Simulation summary

gaseous Zr(MeCp)(OMe) (name: methoxo(methylcyclopentadienyl)zirconium) was studied in ωB97M-V//ωB97X-D3(BJ) (remark: not checked against measurements; a ground state's spin is unsure), where its EA_ad equals 0.42 eV and its vertical detachment energy (VDE) of the anion equals 0.41 eV.
gaseous Fe(CO)4(SMe2) (name: tetracarbonyl(dimethyl sulfide)iron) was studied in B2GP-PLYP-D3(BJ)//ωB97X-D3(BJ) (remark: not checked against measurements; the double hybrid and the other functionals disagree; spin-contaminated), where its adiabatic EA (anion relaxes to weakly associated fragments) equals -0.53 eV.
gaseous Mo(NH3) (name: amminemolybdenum) was studied in ωB97M-V//ωB97X-D3(BJ) (remark: not checked against measurements; a ground state's spin is unsure; the ion is at best metastable), where its EA_ad equals 0.32 eV.
Within ωB97M-V//ωB97X-D3(BJ), gaseous MgEt (name: ethylmagnesium) (remark: not checked against measurements) is found to have an EA_ad of 0.86 eV.
Within ωB97M-V//ωB97X-D3(BJ), gaseous WI5 (name: tungsten pentaiodide) (remark: not checked against measurements) is found to have an EA_ad of 3.98 eV.
gaseous Y(SiH3)2 (name: bis(silyl)yttrium) was studied in ωB97M-V//ωB97X-D3(BJ) (remark: not checked against measurements), where its EA_ad equals 1.53 eV.
gaseous AlCl(NC4H8) (name: chloro(pyrrolidino)aluminium) was studied in ωB97M-V//ωB97X-D3(BJ) (remark: not checked against measurements), where its EA_ad equals 1.87 eV.
Within r2SCAN-D4//ωB97X-D3(BJ), gaseous SeCl4 (name: selenium tetrachloride) (remark: this method's mean absolute error is over its lab check's limit) is found to have an EA_ad of 3.82 eV.
Within ωB97M-V//ωB97X-D3(BJ), gaseous AsH2(NMe2) (name: (dimethylamino)arsine) (remark: not checked against measurements; the ion is at best metastable) is found to have an EA_ad of -0.75 eV and a vertical detachment energy (VDE) of the anion of 0.43 eV.
gaseous C2H5Cl (name: chloroethane) was studied in PBE0-D3(BJ)//ωB97X-D3(BJ) (remark: not checked against measurements), where its adiabatic EA (anion relaxes to weakly associated fragments) equals 0.19 eV.
Within PBE0-D3(BJ)//ωB97X-D3(BJ), gaseous SiI(OMe)3 (name: iodotrimethoxysilane) (remark: not checked against measurements; the ion is at best metastable) is found to have an EA_ad of 0.01 eV and a vertical detachment energy (VDE) of the anion of 2.10 eV.
gaseous P(NHMe)2 (name: bis(methylamido)phosphorus) was studied in ωB97M-V//ωB97X-D3(BJ) (remark: not checked against measurements), where its EA_ad equals 0.53 eV.
Within CCSD(T)//ωB97X-D3(BJ), gaseous GaH2(NEtMe) (name: (ethylmethylamido)dihydridogallium) (remark: not checked against measurements; the ion is at best metastable) is found to have an EA_ad of -0.03 eV and a vertical detachment energy (VDE) of the anion of 0.72 eV.
Within r2SCAN-D4//ωB97X-D3(BJ), gaseous NCO (name: the neutral radical of the isocyanato ligand) (remark: this method's mean absolute error is over its lab check's limit) is found to have an EA_ad of 3.35 eV.
gaseous WOBr (name: bromooxotungsten) was studied in PBE0-D3(BJ)//ωB97X-D3(BJ) (remark: not checked against measurements; a ground state's spin is unsure), where its EA_ad equals 1.68 eV and its vertical detachment energy (VDE) of the anion equals 1.80 eV.
gaseous SiH2(OCH2CF3) (name: dihydrido(2,2,2-trifluoroethoxo)silicon) was studied in ωB97M-V//ωB97X-D3(BJ) (remark: not checked against measurements), where its EA_ad equals 1.86 eV.
gaseous Ga(Me-amd) (name: (N,N'-dimethylacetamidinato)gallium) was studied in ωB97M-V//ωB97X-D3(BJ) (remark: not checked against measurements; the ion is at best metastable; a dipole-bound anion wouldn't show in this basis), where its adiabatic electron affinity (anion optimises to a rearranged structure) equals -0.27 eV.
Within PBE0-D3(BJ)//ωB97X-D3(BJ), gaseous IrCp(py) (name: (cyclopentadienyl)(pyridine)iridium) (remark: not checked against measurements; the ion is at best metastable; a dipole-bound anion wouldn't show in this basis) is found to have an adiabatic electron affinity (anion optimises to a rearranged structure) of 0.08 eV.
Within CCSD(T)//ωB97X-D3(BJ), gaseous CF3CH=CHF (name: (E)-1,3,3,3-tetrafluoropropene) (remark: the ion is at best metastable) is found to have an EA_ad of -0.46 eV.
Within PBE0-D3(BJ)//ωB97X-D3(BJ), gaseous SnH3(tBu) (name: (tert-butyl)trihydridotin) (remark: not checked against measurements; the ion is at best metastable) is found to have an EA_ad of -0.33 eV and a vertical detachment energy (VDE) of the anion of 0.91 eV.
gaseous SiF(SMe) (name: fluoro(methanethiolato)silicon) was studied in ωB97M-V//ωB97X-D3(BJ) (remark: not checked against measurements), where its EA_ad equals 0.44 eV.
Within B2GP-PLYP-D3(BJ)//ωB97X-D3(BJ), gaseous SeCl3 (name: selenium trichloride) is found to have an EA_ad of 3.95 eV.
gaseous GeH(NH3) (name: amminehydridogermanium) was studied in ωB97M-V//ωB97X-D3(BJ) (remark: not checked against measurements), where its adiabatic EA (anion relaxes to weakly associated fragments) equals 0.50 eV.
Within r2SCAN-D4//ωB97X-D3(BJ), gaseous BH2 (name: boron dihydride) (remark: not checked against measurements; a ground state's spin is unsure) is found to have an EA_ad of 0.49 eV and a vertical detachment energy (VDE) of the anion of 0.47 eV.